Computed values

When Sb-site Te (TeSb) in ScSbSe3 in R3m, #160 is calculated with HSE06, the E(+/3-) - E_VBM is 0.31 eV and the E_CBM - E(+/3-) is 0.93 eV.

When Ba3PS in P2_1/m, #11 is calculated with r²SCAN+rVV10, the magnetic moment per atom is 0.0 μB/atom.

We ran r2SCAN on LaPt2Cu in R-3m and found that its electric field gradient Vzz at Pt is 25.7 ×10²¹ V/m² and its ηQ(Pt) is 0.00.

We ran r2SCAN on BaTiIrO6 in P312, #149 and found that its u_rms,∥c(O, 298 K) is 0.104 Å and its rms thermal displacement of O atoms normal to the c axis at 298 K is 0.099 Å.

We ran r²SCAN+rVV10 on HgIn4As4Se in R3m, #160 and found that its u_rms,∥c(Se, 298 K) is 0.118 Å and its rms thermal displacement of Se atoms normal to the c axis at 298 K is 0.146 Å.

When RbCuAuCl6 in P1, #1 is calculated with r²SCAN+U+rVV10, the electric field gradient Vzz at Au is 3.24 ×10²¹ V/m², the ηQ(Au) is 0.51, the absolute value of the nuclear quadrupole coupling constant of gold is 42.9 MHz and the position of the highest-frequency peak in the gold NQR spectrum is 22.4 MHz.

We ran r²SCAN+SOC on Mn2FeGe in F-43m, #216 and found that its MAE/V is 1.19 MJ/m³ and its magnetic anisotropy energy (MAE) is 0.13 meV per magnetic atom.

We ran HSE06+SOC on electrons in Zn3P2S8 in P-4n2 and found that its absolute Seebeck coefficient S(T = 300 K) at doping level N = 1e+21 cm⁻³ is -37 μV/K.

We ran HSE06+SOC on Al0.6875Ga0.3125As0.5625Sb0.4375/In0.0625Al0.9375As on InP(001) and found that its conduction band discontinuity ΔEc (positive if higher in the second layer) is -0.364 eV.

We ran r2SCAN on Cu2CdSiSe3S in Cm, #8 and found that its one-dimensional rms displacement of Cu atoms at 298 K is 0.134 Å, its one-dimensional rms displacement of Cd atoms at 298 K is 0.128 Å, its one-dimensional rms displacement of Si atoms at 298 K is 0.089 Å, its one-dimensional rms displacement of Se atoms at 298 K is 0.100 Å and its one-dimensional rms displacement of S atoms at 298 K is 0.100 Å.

When Hg4ZnTe5 in R3m, #160 is calculated with r²SCAN+SOC (remark: The undoped crystal's own electrons and holes change the coefficient by 10 μV/K or more up to 10¹⁹ per cm³ at 300 K, up to 10¹⁹ at 600 K and up to 10²⁰ at 900 K, and the second set's often at heavier doping and lower temperature too. Those values, of which some even have their sign reversed, hang on the overlap, and on giving electrons and holes the same relaxation time. r2SCAN can close a real gap), the intrinsic σ/τ along c at 300 K is 0.33 ×10¹⁸ per Ω m s, the intrinsic σ/τ along c at 600 K is 1.0 ×10¹⁸ per Ω m s and the intrinsic σ/τ along c at 900 K is 1.9 ×10¹⁸ per Ω m s.

When Sc2FeRh in P4/mmm, #123 is calculated with r²SCAN+SOC, the MAE/V is -0.19 MJ/m³ and the magnetic anisotropy energy (MAE) is -0.077 meV per magnetic atom.